Simulation summary

With PET-OMat-S (machine-learned potential), we obtain for tetragonal Sr4Ir4Ga2SiGe in I4mm, tetragonal a compression modulus of 41 GPa.
With SevenNet-0 (machine-learned potential), we obtain for ZnLi7 in Fm-3m a compression modulus of 21 GPa.
Calculations on KFeTa2O6 in Fm-3m with DFT (PBEsol) (remark: not the ground state) yield a compression modulus of 213 GPa.
With SevenNet-l3i5 (machine-learned potential), we obtain for orthorhombic MgP2 in Cmce, orthorhombic a compression modulus of 60 GPa.
Calculations on Ru3Ni2Cu in P3m1 with MACE-MPA-0 (machine-learned potential) yield a compression modulus of 223 GPa.
Calculations on SrMnAl3 in Pm-3m with DFT (PBEsol) yield a compression modulus of 75 GPa.
Calculations on Ba2RuHgO6 in Fm-3m with DFT (PBEsol) yield a compression modulus of 126 GPa.
Calculations on La4RhCu3 in Pmm2 with r2SCAN meta-GGA yield a compression modulus of 55 GPa.